First-principles data

r2SCAN+rVV10 run on Al/Nb co-substituted HfO2 (monoclinic, P21/c) with cation fractions of 6.25% and 6.25%, respectively, lattice-matched to the polar phase's (001) plane under -2% biaxial strain, own minimum-energy orientation, cation disorder from a single Hf28Al2Nb2O64 SQS finished: ECN of Al = 5.4, mean bond length of aluminum atoms = 1.936 Å, ECN of Hf = 6.6, mean bond length of hafnium atoms = 2.105 Å, ECN of Nb = 6.5, mean bond length of niobium atoms = 2.025 Å
r2SCAN+rVV10 run on monoclinic P21/c HfO2 with 6.25% cation-site Al doping and 1.56% of O sites vacant for charge compensation, lattice-matched to the polar phase's (111) plane under +3% biaxial strain, own minimum-energy orientation, cation disorder from a single Hf30Al2O63 SQS finished: ECN of Al = 5.0, mean bond length of aluminum atoms = 1.924 Å, ECN of Hf = 6.6, mean bond length of hafnium atoms = 2.121 Å, ECN of O = 3.3, mean bond length of oxygen atoms = 2.107 Å